DFT results

the reaction CH2C(NH2)NH2* → CH2C(NH)NH2* + H* on Ni/Si-terminated NiSi(111) was studied in rev-vdW-DF2 (remark: the surface itself rearranges), where its N-H bond length in the transition state (breaking bond) equals 1.47 Å, its magnitude of the TS imaginary frequency with the slab atoms held fixed equals 1180 cm⁻¹, its net Bader charge of the adsorbate at the transition state equals -1.63 e and its ZPE correction to E_a,fwd equals -0.20 eV.
Within PBE0-D3(BJ)//ωB97X-D3(BJ), TeH(NCO) → TeH + NCO (gas phase) (remark: not checked against measurements) is found to have a ΔE_diss(0 K) of 2.43 eV.
V_Ca on the Ca/Si-terminated (001) surface of CrB-type CaSi (ideal cut) was studied in r2SCAN + transition-state theory with r2SCAN vibrations (remark: this method missed its lab check on pure metals' adatoms; its lowest form is Si vacancy plus Si on Ca's site; this ideal face wouldn't be stable in equilibrium; uses lower magnetic states in which it wasn't relaxed), where its log10 of the defect diffusivity along [100] in cm²/s at 300 °C equals -15.8.
Within PBE0-D3(BJ)//ωB97X-D3(BJ), the gas-phase dissociative ionization e⁻ + IrH(chd) → IrH⁺ + chd + 2 e⁻ (chd: 1,3-cyclohexadiene) (remark: not checked against measurements) is found to have a thermodynamic threshold energy at 0 K of 11.92 eV.
Interstitial Na at the single Shockley stacking fault (4,2) on (0001) in SiC (space group P63mc) (6H polytype, Zhdanov numbers counted towards the Si face, charge +1) was studied in r2SCAN meta-GGA, where its Na Bader charge (most energetically favorable site at or next to the fault plane) equals 0.75 e, its nearest-neighbor distance of Na at the lowest-energy site in or adjacent to the fault equals 2.087 Å, its sodium Bader net charge away from the fault (bulk-like site) equals 0.75 e and its distance between Na and its closest neighboring atom, far from the fault equals 2.087 Å.
C on O's site next to C on Si's site in α-quartz SiO2 (space group P3221) (charge +1, spin 1/2, about C1 symmetry, nucleus: Si with 3 O at 1.60 to 1.62 Å and 1 C at 1.93 Å, 1.93 Å from the atom with the most spin) was studied in HSE06 hybrid DFT (remark: the isotropic part lacks core polarization), where its ²⁹Si HFC A_xx (principal value of smallest magnitude) equals 40.1 MHz, its ²⁹Si principal hyperfine coupling constant (intermediate in magnitude) equals 42.6 MHz and its largest-magnitude principal value of the ²⁹Si hyperfine tensor equals 46.5 MHz.
The reaction HfCp(NMe2)3 → C11H22HfN3* + H* (by C-H scission; HfCp(NMe2)3 = (cyclopentadienyl)tris(dimethylamido)hafnium) at a full inhibitor layer of CF3COOH (bound by CF3COOH → C2O2F3* + ½ H2; 6.3 per nm²) on bare Ru(0001) surface (1.57 nm² cell, gas at 10 Pa) was studied in transition-state theory on r2SCAN+rVV10 (remark: not checked against measurements; from a constrained structure, not a true saddle; the adsorbed precursor is ionized, so this holds only at about one per cell; the final products' energy is unknown; the inhibitors move aside, over an unknown barrier; with estimated vibrations), where its log10 of the net turnover frequency in s⁻¹ at 150 °C, neglecting competing reactions equals -52.8, its log10 of the net turnover frequency in s⁻¹ at 250 °C, neglecting competing reactions equals -44.0 and its log10 of the net turnover frequency in s⁻¹ at 350 °C, neglecting competing reactions equals -38.1.
Within RPBE, Mo/Ir(111) (single Mo adatom, 0.25 ML I) (remark: the same calculation in r2SCAN+rVV10 missed its lab check on metal adatoms; the adatom is metastable, as it's lower once it enters or rearranges the surface; the added element's arrangement is assumed) is found to have an adatom adsorption energy, E_ads = E(slab+atom) − E(slab) − E(atom) of -4.810 eV.
Within LDA on r2SCAN+rVV10 geometries, a short-circuited SrRuO3/BaTiO3/SrRuO3 (001) capacitor with a tetragonal P4mm film and RuO2-terminated electrodes (17 cation planes thick, ending in BaO, cubic perovskite SrRuO3 strained to fit the film, abrupt single-domain model) (remark: not checked against measurements; sensitive to spin; a band edge may be pinned at the Fermi level) is found to have an electric field in the film perpendicular to the interfaces (positive in the polarisation direction) of -2.1 MV/cm.
Within ωB97M-V//ωB97X-D3(BJ), the gas-phase dissociative ionization e⁻ + Mo(NtBu)2(NH2) → Mo(NtBu)2 + NH2⁺ + 2 e⁻ (remark: not checked against measurements; a ground state's spin is unsure) is found to have a thermodynamic threshold energy at 0 K of 15.19 eV.
the gas-phase reaction ZrCp2Me2 + HF → ZrCp2MeF + CH4 was studied in transition-state theory on ωB97M(2)//PBE0-D3(BJ) (remark: not checked against measurements; the reactants first form a complex; the barrier from the reactants' complex may be much higher), where its log10(k_obs/s⁻¹) under pseudo-first-order conditions, 100 Pa co-reactant, 200 °C equals 2.7, its log10(k_obs/s⁻¹) under pseudo-first-order conditions, 100 Pa co-reactant, 300 °C equals 2.7 and its log10(k_obs/s⁻¹) under pseudo-first-order conditions, 100 Pa co-reactant, 400 °C equals 2.6.
NH/NiAl(110), Al/Ni-terminated surface (0.94 nm² cell) was studied in optB88-vdW//rev-vdW-DF2 (remark: not checked against measurements), where its mean formation energy per adsorbate at 1.1 per nm², against NH3(g) and H2(g) equals -0.42 eV, its mean formation energy per adsorbate at 6.4 per nm², against NH3(g) and H2(g) equals -0.54 eV and its mean formation energy per adsorbate at 8.5 per nm², against NH3(g) and H2(g) equals -0.56 eV.
Within B2GP-PLYP-D3(BJ)//ωB97X-D3(BJ), the gas-phase dissociative electron attachment e⁻ + Ru(chd)(CO)3 → Ru(chd)(CO)2⁻ + CO (chd: 1,3-cyclohexadiene) (remark: not checked against measurements) is found to have a thermodynamic threshold energy at 0 K of 0.61 eV.
Ta in an interstitial position in A-La2O3 was studied in r2SCAN with HSE06 band edges (remark: a lower state may be missing; a further charge may be stable), where its most positive stable charge state equals 5 e and its minimum stable charge state equals 0.00 e.
the gas-phase dissociation AlMe2(SiH3)⁺ → AlMe(SiH3) + CH3⁺ was studied in ωB97M-V//ωB97X-D3(BJ) (remark: not checked against measurements), where its ΔE of dissociation at 0 K equals 4.91 eV.
A N substitutional on O next to a Mg substitutional on Ga in β-Ga2O3 (in its lowest form at each charge) was studied in HSE06 hybrid DFT (remark: the supercell may bias an open shell's anisotropy; not checked against measurements), where its E_f(strained) − E_f(unstrained) for q = +3 at E_F = E_VBM, hydrostatic ΔV/V_0 = -1.5% equals 207 meV, its E_f(strained) − E_f(unstrained) for q = +3 at E_F = E_VBM, hydrostatic ΔV/V_0 = +1.5% equals -217 meV, its strain-induced shift in formation energy under -2% in-plane biaxial strain on (001), q = +3, E_F = E_VBM equals 164 meV, its strain-induced shift in formation energy under +2% in-plane biaxial strain on (001), q = +3, E_F = E_VBM equals 103 meV, its ΔE_f (q = +3, E_F = E_VBM) at -1% strain under uniaxial stress along [100] equals -56 meV and its ΔE_f (q = +3, E_F = E_VBM) at +1% strain under uniaxial stress along [100] equals 61 meV.